First-principles data

When MnWO4 (P2/c) is calculated with r2SCAN+rVV10 (remark: with HSE06's ε∞), the ω$_{max}$(Γ) with LO-TO splitting is 880 cm^-1.
In experiments on SrF2 (Fm-3m), the zone-centre LO phonon is 375 cm⁻¹. We ran revPBE+D3 on strontiofluorite (strontium fluoride) and found that its ω$_{max}$(Γ) with LO-TO splitting is 369 cm^-1 and its ω$_{LO}$(Γ) is 369 cm^-1.